First-principles data

Cu2 Ge1 Mg2 O8 Si1 [#44], under biaxial strain of +1.2% in the (100) plane | GGA-PBEsol | D(E) averaged from about 0.4 eV below to about 0.4 eV above EF 0.317 states/eV per atom | degree of spin polarisation around EF -74.42 % | largest local spin magnetic moment μ_spin 0.592 Bohr magnetons | ΔE vs. the undeformed cell 2.582 meV per atom | half-trace of the in-plane stress tensor (compression negative) 3.792 GPa
Se1 Te1 V1, sheet | MS2 (remark: doubtful) | electron affinity (EA) 5.27 eV
HfMo2N3 (hafnium molybdenum nitride) [#12], uniaxially strained by +1.6% along [010] | GGA-PBEsol | D(E) averaged from about 0.4 eV below to about 0.4 eV above EF 0.359 states/eV per atom
InLiMn2O4 (indium lithium manganese oxide) [#25] | GGA-PBEsol | formation energy from the elements -1.49 eV per atom